Calculated properties

When zirconium germanate in I4̄m2 (-1.5% biaxial strain in the (110) plane) is calculated with HSE06@PBE, the calculated minimum direct energy gap is 5.084 eV.